We ran LAK on r²SCAN geometries on an O atom (bonded to 1 Ga and 3 Zn; 2.73 Å from the defect) (the lower in coupling of 2 such) at an O vacancy (charge +2; the missing O was bonded to 2 Ga and 2 Zn; nearest metals Ga at 1.8 Å, Ga at 2.0 Å, Zn at 2.1 Å, Zn at 2.6 Å and Zn at 3.4 Å) in amorphous Ga-Zn oxide (Ga:Zn = 1:1) (remark: such values missed their lab check; a learned potential made the glass) and found that its ¹⁷O quadrupole coupling C_Q (eQV_zz/h) is -3.68 MHz.
We ran r²SCAN on HSE06 geometries on the (Ti(Hf) + Oᵢ) complex in monoclinic hafnium oxide (charge -1, spin 1/2, about C1 symmetry, nucleus: Hf with 7 O at 2.05 to 2.25 Å, 3.16 Å from the atom with the most spin) (remark: this charge is never the stable one) and found that its net unpaired spin inside the atomic Voronoi polyhedron is -0.006 electrons.
When the reaction O-Ti(NMe2)3* + H2O → O-Ti(NMe2)2(OH)* + HNMe2 (co-reactant's ligand exchange; following O-H* + Ti(NMe2)4 → O-Ti(NMe2)3* + HNMe2; the grafted Ti is bonded to two O and one OH of the surface) on monoclinic ZrO₂(001) hydroxylated to 7.5 bridging OH/nm² (cell area 1.07 nm²) is calculated with r²SCAN+rVV10, the zero-point energy correction to the activation barrier from the adsorbed state is -0.11 eV, the ΔE_ZPE of the TS, referenced to infinitely separated reactants is 0.00 eV, the ZPE correction to E_ads (before reaction) is 0.11 eV and the zero-point vibrational energy (ZPVE) correction to the energy of reaction, from separated reactants to separated products is 0.07 eV.
When W at the Σ3(111)[11̄0] coherent twin boundary in fcc Rh (substitutional at Rh site, 5.33 solute atoms/nm²) is calculated with r²SCAN + Landauer transport (remark: this method missed its lab check on pure metals' clean boundaries; may not be converged), the solute-induced increase in specific grain boundary resistance is 0.258 fΩ m², the RA is 0.331 fΩ m², the 1 − T̄ (T̄ = mean electron transmission probability) is 42.3 % and the areal Landauer conductance is 1.277 ×10¹⁵ S/m².
When the etch step I2(g) → I (held as an anion, near the surface but with no covalent bond to it) + I (on a further Si), with the surface's Si-Si parted, and Si-H formed (the first reaction of I2 near the Si-Si back bond of (*Si)SiI3; once the site has reacted with 2 HI) on Si(100)-(2×1), with one H on each dimer atom (1.18 nm² cell) is calculated with r²SCAN+rVV10 (remark: the saddle covers only part of the step), the TS bond distance of the I–I bond cleaved in the reaction is 2.99 Å and the lower bound on the imaginary frequency of the transition state is 387 cm⁻¹.
We ran r²SCAN on a Pt(Ga) center in β-gallium oxide (Ga site (6 × O, 1.94–2.07 Å), q = -1) (remark: such values missed their lab check) and found that its O 1s XPS binding energy shift from the pristine host (initial-state approximation, one atom 4.8 Å away from the defect center) is -0.57 eV and its O 1s XPS binding energy shift from the pristine host (initial-state approximation, one atom 5.0 Å away from the defect center) is -0.56 eV.
We ran r²SCAN with HSE06 band edges on an Auᵢ center in magnesium aluminate spinel (growth conditions chosen to minimise the dopant's formation energy, Au chemical potential 0 eV referenced to the element) (remark: a lower state may be missing; not checked against measurements) and found that its formation energy E_f of the defect with charge +2 for a Fermi level at the top of the valence band is 2.26 eV, its formation energy E_f of the defect with charge +1 for a Fermi level at the top of the valence band is 4.03 eV, its formation energy E_f of the defect with charge 0 for a Fermi level at the top of the valence band is 9.94 eV, its formation energy E_f of the defect with charge -1 for a Fermi level at the top of the valence band is 14.97 eV and its formation energy with the Fermi level at midgap is 7.62 eV.
When an intermediate in the insertion reaction WF₆ + SiHCl → W(SiHClF)F₅ in the gas phase (2S+1 = 1, bonds present: old and new, off-path structure) is calculated with ωB97X-D3(BJ), the scissile W–F bond distance is 2.18 Å, the Mayer bond order of the W–F bond broken in the reaction is 0.37, the separation of the tungsten and silicon atoms between which the reaction forms a bond is 3.05 Å, the W-Si MBO (bond formed on reaction) is 0.24, the separation of the silicon and fluorine atoms between which the reaction forms a bond is 1.76 Å and the Si-F MBO (bond formed on reaction) is 0.70.
When NbC (niobium carbide) [Fm3̄m] (tensile axis ∥ [111], all other σ_ij = 0) is calculated with r²SCAN (remark: this method missed its lab check; in r2SCAN an instability sets in before the peak), the ideal tensile strength (ITS, first local maximum in true stress) is 80.8 GPa and the σ_ideal/E is 0.178.
When S-adsorbed Mo(211) (θ = 1.0 S/nm², initially adsorbate-free surface) (0.97 nm² supercell) is calculated with r²SCAN+rVV10 (remark: r2SCAN+rVV10's magnetism here may be an artefact), the mean Bader charge before modification of surface Mo bonded to 1 S of the added atoms is -0.05 e, the mean Bader charge of surface Mo bonded to 1 added S, after modification is 0.15 e, the initial mean bond distance to back-bonded Mo neighbors, intact bonds, for surface Mo that takes up 1 added S is 2.679 Å and the d_bb(Mo–Mo), mean over intact back bonds, after modification, surface Mo bonded to 1 added S is 2.695 Å.
When SiHCl₂(ads) on NiSi₂(111) (Si-term., 5.2 CH₂CHCH₂/nm² preadsorbed) (supercell area of 1.15 nm²) is calculated with optB88-vdW//rev-vdW-DF2 (remark: the same calculation in rev-vdW-DF2 missed its lab check on clean surfaces; the surface itself rearranges; the layer has a lower arrangement that the search missed; the search may have missed a lower arrangement of the layer), the formation energy (gas-phase references: HCl, SiH₄, H₂) is -1.47 eV and the ΔE_ads relative to the clean surface (positive = weaker adsorption) is 1.06 eV.
When V_O near the a-Hf₀.₅Zr₀.₅O₂/a-SiO₂ interface (5.4 Å into the amorphous SiO2 from interface 1, total charge 0, reaction: Si-Si + H2 → Si-H + H-Si) is calculated with HSE06 + transition-state theory with a kT/h prefactor (remark: one path at one site in one model; the products have a lower arrangement; not checked against measurements), the log10 of the backward rate constant in s⁻¹, including ZPE correction, at 125 °C is -8.0 and the log10 of the backward rate constant in s⁻¹, including ZPE correction, at 400 °C is 0.8.